DFT results

interstitial hydrogen near the interface between amorphous Al2O3 and monolayer WSe2, 0.4 Å into monolayer WSe2 from interface 2, bonded to 1 O in charge state +1 and to 1 Al in charge state -1 | HSE06+D3(BJ) (remark: one site in one model; a metastable level; its depth differs with its charge; this method missed its lab check) | transition level above valence band of monolayer WSe2 (0/-1) 0.44 eV | transition level below conduction band of monolayer WSe2 (0/-1) 1.31 eV | transition level above valence band of amorphous Al2O3 (0/-1) 2.64 eV | transition level below conduction band of amorphous Al2O3 (0/-1) 2.80 eV